* reaction Ru(Me-amd)* + O* → Ru* + CH3NC(CH3)(O)NCH3* on Ru(0001), Me-amd: N,N'-dimethylacetamidinate: rev-vdW-DF2 (remark: the saddle is only one stage's, and another may be higher; DFT didn't follow the whole path) d(Ru–N) at the transition state for the bond being cleaved 2.97 angstrom, C···O distance in the TS geometry (bond making) 1.39 angstrom, abs(ν_imag) at the TS, rigid slab 36 cm⁻¹, net Bader charge of the adsorbate at the transition state -0.95 e, zero-point energy correction to the forward activation energy -0.08 eV